With r2SCAN meta-GGA, we obtain for hexagonal CSi in P6$_{3}$mc (4H, (11$\bar{2}$0)[0001] shear, all other stress components relaxed) a distance between the Si-C neighbours that the load stretches most (at 0% shear strain) of 1.885 Å, a distance between the Si-C neighbours that the load stretches most (at 1.4% shear strain) of 1.890 Å, a distance between the Si-C neighbours that the load stretches most (at 3.5% shear strain) of 1.897 Å, a distance between the Si-C neighbours that the load stretches most (at 7% shear strain) of 1.911 Å, a distance between the Si-C neighbours that the load stretches most (at 10.5% shear strain) of 1.928 Å and a distance between the Si-C neighbours that the load stretches most (at 14% shear strain) of 1.946 Å.
Calculations on an O atom (bonded to 2 Ga and 1 Zn; 2.96 Å from the defect) at an O vacancy holding one H (charge +1; as H on metal; the missing O was bonded to 2 Ga and 1 Zn; nearest metals Ga at 1.8 Å, Zn at 2.0 Å, Ga at 2.5 Å, Zn at 3.1 Å and Ga at 3.3 Å) in amorphous gallium-zinc oxide (2:1 Ga:Zn) with r2SCAN meta-GGA (remark: such values missed their lab check; a learned potential made the glass; the sign means little, as η is near 1) yield a quadrupole coupling C_Q of ¹⁷O of 4.94 MHz and a field-gradient asymmetry η of 0.96.
Calculations on orthorhombic BaZn$_{5}$ in Cmcm (DFT structure at the r2SCAN level, a axis longest and c shortest) with HSE06 + Boltzmann transport with a constant relaxation time (remark: the same calculation in r2SCAN missed its lab check on Hall coefficients for a constant mean free path) yield an ordinary weak-field Hall coefficient at 295 K (negative if electron-like) (field along a) of 5.79 ×10⁻¹⁰ m³/C, an ordinary weak-field Hall coefficient at 295 K (negative if electron-like) (field along b) of 2.27 ×10⁻¹⁰ m³/C, an ordinary weak-field Hall coefficient at 295 K (negative if electron-like) (field along c) of -1.92 ×10⁻¹⁰ m³/C and an ordinary weak-field Hall coefficient at 295 K (negative if electron-like) (averaged over directions) of 2.05 ×10⁻¹⁰ m³/C.
With CCSD(T)//ωB97X-D3(BJ), we obtain for gaseous RhH2Cl (name: chlorodihydridorhodium) (remark: not checked against measurements; a species has a lower, rearranged form; a ground state's spin is unsure) an adiabatic ionization energy (the cation is rearranged) of 9.33 eV.
Calculations on a top Ga atom (originally bonded to 5 F) carrying 3 I (the surface has 3 F fewer) on GaF3(01-12) at its fivefold site (2.01 nm² cell) with r²SCAN+rVV10 (remark: a state may be metastable) yield a Bader charge of the Ga atom of 1.27 e, a total Bader charge of the ligands of -0.77 e, an outward displacement of the Ga atom of 3.21 Å, a length of the Ga atom's shortest bond to the surface of 1.88 Å and a number of the Ga atom's remaining bonds to the surface of 1.
Calculations on L21 AlCu$_{2}$Hf (no grain boundaries, completely diffuse surface scattering, orientation average) with RPBE + a Boltzmann size-effect model (remark: not checked against measurements; its bulk resistivity comes from a calculation that missed its lab check) yield a square-wire resistivity at 295 K (5 nm wide) of 37.6 μΩ cm, a square-wire resistivity at 295 K (10 nm wide) of 25.1 μΩ cm, a square-wire resistivity at 295 K (20 nm wide) of 19.0 μΩ cm and a square-wire resistivity at 295 K (50 nm wide) of 15.5 μΩ cm.
With PBEsol ΔSCF on r²SCAN+rVV10 geometries, we obtain for a Si atom (in C3H9Si; bonded to 3 C, and to O of the surface) of the adsorbed product of the step SiMe3(NMe2) → SiMe3* + NMe2* on bare (010) face of beta-Ga$_{2}$O$_{3}$ (areal coverage of 0.73 per square nanometer) (remark: not checked against measurements; the surface is metastable, as it has a lower form; the product may have lower forms) a core-level Si 2p3/2 binding-energy shift (relative to Si bonded to N and 3 C in gaseous SiMe3(NMe2)) of 0.96 eV.
With LAK on r²SCAN geometries, we obtain for an O atom (bonded to 3 Ga at 1.85 to 1.96 Å) in amorphous In-Ga-Zn oxide (In:Ga:Zn = 1:3:2) (defect-free, quenched sample 4) (remark: such values missed their lab check; a learned potential made the glass) a quadrupole coupling C_Q of ¹⁷O of 5.26 MHz.
With r²SCAN+rVV10, we obtain for W(NtBu)2(NMe2)2 adsorbed on β-Si3N4(0001) with 6.0 F and 6.0 NH per nm² (coverage 0.67 × 10¹⁴ cm⁻², molecular state) a shortest nonbonded distance from adsorbate H to surface F of 2.42 Å.
Calculations on a Cl interstitial defect in rutile O$_{2}$Sn with DD-RSH-CAM (remark: a lower state may be missing; a charge may not be stable; this method missed its lab check on levels) yield a zero phonon line (hole capture at charge -1) of 3.54 eV, a relaxation energy (hole capture at charge -1) of 1.80 eV, a mean phonon energy (hole capture at charge -1) of 39 meV, a lower bound on the Huang Rhys factor (hole capture at charge -1) of 45.9, a classical barrier to nonradiative capture (hole capture at charge -1) of 0.43 eV and an emission peak if radiative (hole capture at charge -1) of 1.75 eV.
With B2GP-PLYP-D3(BJ)//ωB97X-D3(BJ), we obtain for gaseous ReH (name: rhenium monohydride) (remark: not checked against measurements; includes a large, rough spin-orbit shift) an anion vertical detachment energy of 0.60 eV.
Calculations on a free-standing (101) film of 5 cation layers cut from tetragonal (P42/nmc) ZrO2 (indexed on a 3.6 × 3.6 × 5.2 Å cell, with 3 NH3 taken up on each face per 45 Å² cell) with PBEsol on r²SCAN+rVV10 geometries (remark: not checked against measurements; it may have no barrier to the lower form; sensitive to the arrangement of H; only metastable) yield a magnitude of the difference between its faces' vacuum levels of 0.00 eV.